Calculated properties

an intermediate of the gas-phase oxidative addition Ni(PF3)3 + HI → NiHI(PF3)3, singlet, with both the old and the new bonds; PW6B95-D3(BJ)//ωB97X-D3(BJ) (remark: not checked against measurements); relative enthalpy ΔH at 298 K (isolated reactants taken as zero) -54.0 kJ mol⁻¹